Ca2MgPd2 [Immm], (100) surface, 4.3 Å film; mBEEF; work function Φ: 3.36 eV
Ag7In3 (100) surface [C2/m], 14.6 Å thick film; r2SCAN+D3(BJ)-ATM; work function Φ: 4.22 eV
Ta5W4Ru (110) surface [P4/mmm], 4.5 Å thick film; r2SCAN; work function Φ: 4.63 eV
Ta5W (010) surface [Cmmm], 13.9 Å thick film; r2SCAN+SOC; work function Φ: 4.87 eV
PtGe2 (platinum digermanide), (110)-oriented film, approximately 11 Å thick, with Pd on the outermost Pt sites; HSE06 (remark: doubtful); work function Φ: 4.67 eV
Ti2WAl (110) surface [Fm-3m], 8.9 Å thick film; PBEsol; work function Φ: 4.47 eV
ScPtCu (100) surface [I4mm], 6.7 Å thick film; MVS; work function Φ: 3.56 eV
LaCo2Zn5 [Immm], (010) surface, 7.2 Å film; LDA; work function Φ: 4.26 eV
Ir2RhCo3 [P3m1], (11-20) surface, 5.3 Å film; r2SCAN (remark: doubtful); work function Φ: 4.75 eV
ScPd4Ga2Al (10-10) surface [R-3m], 3.8 Å thick film; HSE06; work function Φ: 3.88 eV
Ba2MgSn6 (10-10) surface [P-3m1], 18.0 Å thick film; MVS; work function Φ: 2.85 eV
FeGe2 (iron digermanide), (100)-oriented film, approximately 9 Å thick, with Pb on the outermost Ge sites; HSE06 (remark: doubtful); work function Φ: 3.93 eV